DFT results

The reaction Ta(NtBu)(NMe2)3 → TaC10H27N4* (in which the surface's N-Si bond parts; Ta(NtBu)(NMe2)3 = (tert-butylimido)tris(dimethylamido)tantalum) on amorphous Si<sub>3</sub>N<sub>4</sub>, surface groups: 4.3 NH<sub>2</sub>/nm² + 4.3 NH/nm² (supercell area 1.16 nm², p<sub>gas</sub> = 10 Pa) was studied in transition-state theory on optB88-vdW//r2SCAN+rVV10 (remark: r2SCAN+rVV10 missed its lab check on sticking probabilities; crowded by its periodic images; its edge-sharing tetrahedra may be unusually reactive; one patch of a glass that a learned potential made; other bonds change too; the product can fall back, so it assumes a further step that takes 1 s; the slab has a lower form; with estimated vibrations), where its log10 of the net rate per site in s⁻¹, ignoring competing reactions (150 °C) equals -4.0, its log10 of the net rate per site in s⁻¹, ignoring competing reactions (250 °C) equals -3.9, its log10 of the net rate per site in s⁻¹, ignoring competing reactions (350 °C) equals -4.0 and its log10 of the net rate per site in s⁻¹, ignoring competing reactions (450 °C) equals -5.1.

Within transition-state theory on HSE06-D3(BJ)//r2SCAN+rVV10, the reaction [C4H12NSi]* + Ru(tmm)(CO)3 → [C4H12NSi]Ru(tmm)(CO)2* + CO (Ru(tmm)(CO)3 = tricarbonyl(trimethylenemethane)ruthenium) at a full inhibitor layer of bis(dimethylamino)dimethylsilane (bound by SiMe2(NMe2)2 + H* → SiC4H12N* + C2H7N; 2.0 per nm²) on amorphous TiO<sub>2</sub> with 4.1 OH/nm² (supercell area 1.46 nm², p<sub>gas</sub> = 10 Pa) (remark: not checked against measurements; an unconfirmed saddle; one patch of a glass that a learned potential made; with estimated vibrations) is found to have a log10 of the net rate per site in s⁻¹, ignoring competing reactions (150 °C) of -17.3, a log10 of the net rate per site in s⁻¹, ignoring competing reactions (250 °C) of -14.2 and a log10 of the net rate per site in s⁻¹, ignoring competing reactions (350 °C) of -12.1.

The reaction Ru(cymene)(chd) → Ru(cymene)* + chd (Ru(cymene)(chd) = (1,3-cyclohexadiene)(p-cymene)ruthenium) on amorphous HfO<sub>2</sub> with 6.7 OH/nm² (supercell area 1.19 nm², p<sub>gas</sub> = 10 Pa) was studied in transition-state theory on r2SCAN+rVV10 (remark: this method missed its lab check on sticking probabilities; a lower path may exist; crowded by its periodic images; one patch of a glass that a learned potential made; with estimated vibrations), where its log10 of the net rate per site in s⁻¹, ignoring competing reactions (150 °C) equals -26.9, its log10 of the net rate per site in s⁻¹, ignoring competing reactions (250 °C) equals -21.0, its log10 of the net rate per site in s⁻¹, ignoring competing reactions (350 °C) equals -18.1 and its log10 of the net rate per site in s⁻¹, ignoring competing reactions (450 °C) equals -15.9.

The reaction O-H* + IMe → O* and (IMe·H)* (IMe = 1,3-dimethylimidazol-2-ylidene) on amorphous Al<sub>2</sub>O<sub>3</sub> with 7.2 OH/nm² (supercell area 1.11 nm², p<sub>gas</sub> = 10 Pa) was studied in transition-state theory on ωB97M-V//r2SCAN+rVV10 (remark: r2SCAN+rVV10 missed its lab check on sticking probabilities; no saddle was found; one patch of a glass that a learned potential made; the product can fall back, so it assumes a further step that takes 1 s; the slab has a lower form), where its log10 of the net rate per site in s⁻¹, ignoring competing reactions (150 °C) equals -2.1, its log10 of the net rate per site in s⁻¹, ignoring competing reactions (250 °C) equals -1.8, its log10 of the net rate per site in s⁻¹, ignoring competing reactions (350 °C) equals -1.6 and its log10 of the net rate per site in s⁻¹, ignoring competing reactions (450 °C) equals -2.7.